Simulation summary

Q: What does r²SCAN give for tetragonal Fe4Cs7As4Br5 in P4/mmm, No. 123?
A: The volume is 31.7 Å³/atom.

Task: estimate the r²SCAN result for cubic CoFeTiLu in F-43m, No. 216.
Answer: energy of formation -0.04 eV/atom